compound  space group  case  functional  remark  result
ordered Sr0.5Ca1.5Zn  P4mm  -  DFT (r2SCAN)  -  unit-cell edge length a 3.770 Å; c lattice constant 13.51 Å; calculated density 2.929 g cm⁻³; mean nearest-neighbor separation 3.200 Å; minimum atomic pair distance r_min 3.152 Å
ilmenite-type ZnSiO3  R-3  Mg replacing Zn, 1 in 14  hybrid DFT (HSE06)  -  unit-cell edge length a 4.742 Å; c lattice constant 13.80 Å; average nearest-neighbor distance at the 3-coordinate dopant site 2.002 Å; relative change in mean atomic volume -0.181 %
Hf1 Mo1 N8 Nb6  Pmm2  Ta replacing Nb (site 3 of 6), 1 in 12  DFT (r2SCAN)  -  unit-cell edge length a 2.972 Å; lattice parameter b 5.584 Å; c lattice constant 10.30 Å; average nearest-neighbor distance at the 6-coordinate dopant site 2.186 Å; relative change in mean atomic volume -0.032 %
ordered Zr0.8Ti0.2C  C2/m  Sc replacing Zr (site 1 of 2), 1 in 12  DFT (r2SCAN)  -  unit-cell edge length a 5.689 Å; lattice parameter b 3.282 Å; c lattice constant 13.49 Å; average nearest-neighbor distance at the 6-coordinate dopant site 2.351 Å; relative change in mean atomic volume -0.222 %
Cd4 Hg1 S4 Te1  Imm2  -  hybrid DFT (HSE06)  -  unit-cell edge length a 4.277 Å; lattice parameter b 4.278 Å; c lattice constant 29.91 Å; calculated density 5.499 g cm⁻³; mean nearest-neighbor separation 2.588 Å; minimum atomic pair distance r_min 2.560 Å
ordered ZnSe0.8Te0.2  Imm2  -  DFT (r2SCAN)  -  unit-cell edge length a 4.075 Å; lattice parameter b 20.36 Å; c lattice constant 5.744 Å
Al1 As1 In4 P4  I-4m2  -  DFT (r2SCAN)  -  unit-cell edge length a 4.137 Å; c lattice constant 29.34 Å
CaY3Ag4  P4/mmm  -  DFT (r2SCAN)  -  unit-cell edge length a 5.143 Å; c lattice constant 7.256 Å
Si2 Ta1  P3_212  vanadium replacing Si, 1 in 18  DFT (r2SCAN)  -  unit-cell edge length a 4.770 Å; c lattice constant 6.625 Å; average nearest-neighbor distance at the 14-coordinate dopant site 2.837 Å; relative change in mean atomic volume 0.610 %
Ag1 Ga2 Pt1 Sr1  Cmme  Au replacing Ag, 1 in 6  DFT (r2SCAN)  -  unit-cell edge length a 6.309 Å; lattice parameter b 6.329 Å; c lattice constant 10.38 Å; average nearest-neighbor distance at the 4-coordinate dopant site 2.630 Å; relative change in mean atomic volume -0.197 %
Zr4Co7Ge6  Im-3m  Sb substituting for Ge, 1 in 12  DFT (r2SCAN)  -  unit-cell edge length a 7.865 Å; average nearest-neighbor distance at the 5-coordinate dopant site 2.527 Å; relative change in mean atomic volume 1.524 %
Cd2Zn4STe5  P1  -  DFT (PBEsol)  -  unit-cell edge length a 4.302 Å; lattice parameter b 7.450 Å; c lattice constant 11.38 Å
Cu8 In3 Mg1  Cm  Zn replacing In (next to 12 Cu, 1 In and 3 Mg), 1 in 9  DFT (r2SCAN)  -  unit-cell edge length a 8.565 Å; lattice parameter b 4.939 Å; c lattice constant 8.589 Å; average nearest-neighbor distance at the 16-coordinate dopant site 2.891 Å; relative change in mean atomic volume -0.890 %
ε-Ti2N  -  C replacing N, 1 in 8  DFT (r2SCAN)  -  unit-cell edge length a 4.951 Å; c lattice constant 3.041 Å; average nearest-neighbor distance at the 6-coordinate dopant site 2.102 Å; relative change in mean atomic volume 0.762 %
As2 Li2 Th1  P-3m1  -  DFT (r2SCAN)  -  unit-cell edge length a 4.307 Å; c lattice constant 6.971 Å
C1 Hf1 S1 Zr1  P-6m2  Se replacing S (next to 6 Hf), 1 in 8  DFT (r2SCAN)  -  unit-cell edge length a 3.411 Å; c lattice constant 12.16 Å; average nearest-neighbor distance at the 6-coordinate dopant site 2.716 Å; relative change in mean atomic volume 0.851 %
As1 Sc4 Se4  I4/m  -  DFT (r2SCAN)  -  unit-cell edge length a 8.599 Å; c lattice constant 5.485 Å; calculated density 4.673 g cm⁻³; mean nearest-neighbor separation 2.659 Å; minimum atomic pair distance r_min 2.616 Å
pyrite-type GeN2  Pa-3  Be substituting for Ge, 1 in 16  DFT (r2SCAN)  -  unit-cell edge length a 4.668 Å; average nearest-neighbor distance at the 6-coordinate dopant site 1.980 Å; relative change in mean atomic volume -0.674 %
chalcopyrite AgAlSe2  I-42d  Cd replacing Ag, 1 in 10  DFT (r2SCAN)  -  unit-cell edge length a 6.027 Å; c lattice constant 11.00 Å; average nearest-neighbor distance at the 4-coordinate dopant site 2.723 Å; relative change in mean atomic volume 1.444 %
Zr3FeSi3  C2/m  Ni substituting for Si (next to 3 Fe), 1 in 18  DFT (PBEsol)  -  unit-cell edge length a 9.856 Å; lattice parameter b 3.821 Å; c lattice constant 12.82 Å; relative change in mean atomic volume -0.188 %
ScAgZnAl  F-43m  -  DFT (r2SCAN)  -  unit-cell edge length a 6.468 Å
Hf2 Mo1 S8 Sn1  C2/m  -  DFT (r2SCAN)  -  unit-cell edge length a 12.12 Å; lattice parameter b 7.268 Å; c lattice constant 7.366 Å
Fe1 Na1 O2  Pc  Sn replacing Fe, 1 in 8  hybrid DFT (HSE06)  -  unit-cell edge length a 5.817 Å; lattice parameter b 7.127 Å; c lattice constant 5.411 Å; average nearest-neighbor distance at the 4-coordinate dopant site 2.039 Å; relative change in mean atomic volume 2.807 %
Ta3B4  Immm  Ca substituting for Ta (7-fold site), 1 in 15  DFT (r2SCAN)  -  unit-cell edge length a 3.132 Å; lattice parameter b 3.314 Å; c lattice constant 14.10 Å; average nearest-neighbor distance at the 7-coordinate dopant site 2.473 Å; relative change in mean atomic volume 1.429 %
Fe2 In1 Zr2  P4/mbm  -  DFT (r2SCAN)  -  unit-cell edge length a 7.243 Å; c lattice constant 3.449 Å
Ba2Pt2Ga3Sn  P1  -  DFT (r2SCAN)  -  unit-cell edge length a 4.286 Å; lattice parameter b 6.567 Å; c lattice constant 7.431 Å; calculated density 8.339 g cm⁻³; mean nearest-neighbor separation 2.804 Å; mean bond length at the Sn site for 6-fold coordination 2.862 Å
Ca2 Pt3 Ru1 Si4  P-4m2  -  DFT (r2SCAN)  -  unit-cell edge length a 4.130 Å; c lattice constant 10.02 Å
Mn2FeGa  -  (110) film, about 8 Å thick  DFT (PBEsol)  doubtful  unit-cell edge length a 4.009 Å; lattice parameter b 5.670 Å; mean nearest-neighbor separation 2.378 Å; thickness d from the bottommost to the topmost atom 6.782 Å
Hf1 Si2  C2/c  Sc replacing Hf, 1 in 10  DFT (r2SCAN)  -  unit-cell edge length a 3.664 Å; lattice parameter b 14.64 Å; c lattice constant 3.634 Å; average nearest-neighbor distance at the 10-coordinate dopant site 2.783 Å; relative change in mean atomic volume 0.322 %
Al12 Mn1  Im-3  Au replacing Al, 8.33% Au  DFT (r2SCAN)  -  unit-cell edge length a 7.427 Å; average nearest-neighbor distance at the 11-coordinate dopant site 2.781 Å; relative change in mean atomic volume 0.541 %
HfGeSi2O8  Cmm2  S substituting for O (next to 1 Ge, 1 Hf and 1 Si), 1 in 16  hybrid DFT (HSE06)  -  unit-cell edge length a 6.081 Å; lattice parameter b 6.770 Å; c lattice constant 6.136 Å; average nearest-neighbor distance at the 3-coordinate dopant site 2.320 Å; relative change in mean atomic volume 12.92 %
Mg1 Ni4 O8  R-3m  N replacing O (3-fold site), 12.5% N  DFT (PBEsol)  -  unit-cell edge length a 5.603 Å; c lattice constant 14.63 Å; average nearest-neighbor distance at the 3-coordinate dopant site 1.875 Å; relative change in mean atomic volume -1.236 %